Calculated properties

compound	symmetry	theory	E_form [eV/atom]
NaTmTl2	Fm-3m	r²SCAN	-0.29
Cs3PdH3	P4/mmm	r²SCAN	-0.25
CaMg2Sb2	P-3m1	rev-vdW-DF2	-0.76
CrTeCl	I41md	r2SCAN+rVV10	-0.94
LiCu4In	F-43m	r²SCAN	-0.10
Nb2CCl2	P-3m1	r2SCAN+rVV10	-1.25
RaAuO2	P4/mmm	r2SCAN+rVV10	-1.51
Te2SeO7	P-1	r2SCAN+D4	-0.86
AsP	Pnma	vdW-DF-cx	0.06
Na2LiAlF6	P21/c	r2SCAN+rVV10	-3.47
V7Pt	Im-3m	r²SCAN	-0.25
Sc2Zr3O9	P-1	r²SCAN	-3.73